First-principles data

binary-encounter-Bethe (BEB) theory on G0W0 levels//ωB97X-D3(BJ) predicts that gaseous MoBr2(CO)3 (name: dibromotricarbonylmolybdenum) (remark: not checked against measurements; a ground state's spin is unsure) has a total electron-impact ionization cross section at 10 eV of 0.364 Å², a total electron-impact ionization cross section at 12 eV of 1.50 Å², a total electron-impact ionization cross section at 15 eV of 4.34 Å², a total electron-impact ionization cross section at 20 eV of 8.99 Å², a total electron-impact ionization cross section at 30 eV of 15.8 Å² and a total electron-impact ionization cross section at 50 eV of 21.2 Å².
binary-encounter-Bethe (BEB) theory on G0W0 levels//ωB97X-D3(BJ) gives gaseous Si(CH2Ph)Cl3 (name: (benzyl)trichlorosilane) (remark: not checked against measurements) a total electron-impact ionization cross section at 10 eV of 0.276 Å², a total electron-impact ionization cross section at 12 eV of 1.02 Å², a total electron-impact ionization cross section at 15 eV of 4.24 Å², a total electron-impact ionization cross section at 20 eV of 11.0 Å², a total electron-impact ionization cross section at 30 eV of 20.5 Å² and a total electron-impact ionization cross section at 50 eV of 28.1 Å².
binary-encounter-Bethe (BEB) theory on G0W0 levels//ωB97X-D3(BJ) gives gaseous Ir(OMe)2 (name: dimethoxoiridium) (remark: not checked against measurements; a ground state's spin is unsure) a total electron-impact ionization cross section at 10 eV of 0.791 Å², a total electron-impact ionization cross section at 12 eV of 1.86 Å², a total electron-impact ionization cross section at 15 eV of 3.83 Å², a total electron-impact ionization cross section at 20 eV of 7.29 Å², a total electron-impact ionization cross section at 30 eV of 12.2 Å² and a total electron-impact ionization cross section at 50 eV of 16.2 Å².
binary-encounter-Bethe (BEB) theory on G0W0 levels//ωB97X-D3(BJ) gives gaseous GeOI (name: iodooxogermanium) (remark: not checked against measurements) a total electron-impact ionization cross section at 10 eV of 0.0199 Å², a total electron-impact ionization cross section at 12 eV of 0.660 Å², a total electron-impact ionization cross section at 15 eV of 2.37 Å², a total electron-impact ionization cross section at 20 eV of 4.83 Å², a total electron-impact ionization cross section at 30 eV of 7.86 Å² and a total electron-impact ionization cross section at 50 eV of 9.92 Å².
binary-encounter-Bethe (BEB) theory on G0W0 levels//ωB97X-D3(BJ) gives gaseous ZrMe4 (name: tetramethylzirconium) (remark: not checked against measurements) a total electron-impact ionization cross section at 10 eV of 0.179 Å², a total electron-impact ionization cross section at 12 eV of 1.33 Å², a total electron-impact ionization cross section at 15 eV of 3.70 Å², a total electron-impact ionization cross section at 20 eV of 8.30 Å², a total electron-impact ionization cross section at 30 eV of 14.3 Å² and a total electron-impact ionization cross section at 50 eV of 18.6 Å².
binary-encounter-Bethe (BEB) theory on G0W0 levels//ωB97X-D3(BJ) predicts that gaseous LuMe3 (name: trimethyllutetium) (remark: not checked against measurements) has a total electron-impact ionization cross section at 10 eV of 0.372 Å², a total electron-impact ionization cross section at 12 eV of 1.24 Å², a total electron-impact ionization cross section at 15 eV of 3.24 Å², a total electron-impact ionization cross section at 20 eV of 6.80 Å², a total electron-impact ionization cross section at 30 eV of 11.5 Å² and a total electron-impact ionization cross section at 50 eV of 15.0 Å².
binary-encounter-Bethe (BEB) theory on G0W0 levels//ωB97X-D3(BJ) predicts that gaseous VCl3(NiPr2) (name: trichloro(diisopropylamido)vanadium) (remark: not checked against measurements) has a total electron-impact ionization cross section at 10 eV of 0.0787 Å², a total electron-impact ionization cross section at 12 eV of 0.674 Å², a total electron-impact ionization cross section at 15 eV of 4.27 Å², a total electron-impact ionization cross section at 20 eV of 11.9 Å², a total electron-impact ionization cross section at 30 eV of 22.6 Å² and a total electron-impact ionization cross section at 50 eV of 31.3 Å².
binary-encounter-Bethe (BEB) theory on G0W0 levels//ωB97X-D3(BJ) gives gaseous CHFCl (name: chlorofluoromethyl radical) (remark: not checked against measurements) a total electron-impact ionization cross section at 10 eV of 0.0361 Å², a total electron-impact ionization cross section at 12 eV of 0.161 Å², a total electron-impact ionization cross section at 15 eV of 0.651 Å², a total electron-impact ionization cross section at 20 eV of 1.86 Å², a total electron-impact ionization cross section at 30 eV of 3.93 Å² and a total electron-impact ionization cross section at 50 eV of 5.89 Å².